Crystal, Space group, Method, Result
CuCdAuSiTe₄, I-4, HSE06+D3, calculated least direct gap 1.18 eV; density 6.77 g/cm³; energy above competing phases 28 meV/atom
MgOsSe₄, Pna2₁, HSE06, calculated least direct gap 0.83 eV